First-principles data

crystal; space group; case; theory; remark; electron effective mass [m₀]; experiment
SrO; P63/mmc; +2% biaxial strain in the (11-20) plane; LDA; doubtful; 0.69; unstrained SrO (Fm-3m): electron mass 0.77 m_e (polaron, Hall mobility)